Simulation summary

Ru growth on Ru(101̄1) by thermal ALD, half-cycle A: Ru(Me-amd)2(CO)₂, half-cycle B: O₃, doses: 10 Pa for 2 s then 100 Pa for 10 s, with 5 s purges, Me-amd: N,N'-dimethylacetamidinate | a mean-field microkinetic model on r2SCAN+rVV10//rev-vdW-DF2 (worse than guessing on published processes) (remark: this model missed its lab check; the precursor already loosens a ligand as it lands; the model has no sink for the precursor's carbon, so any that stays limits growth; saturation is unsure, as dense layers rebuild the surface; self-limited growth) | net Ru loading per cycle at T = 300 °C: 4.1 atoms/nm² | net Ru loading per cycle at T = 400 °C: 5.8 atoms/nm²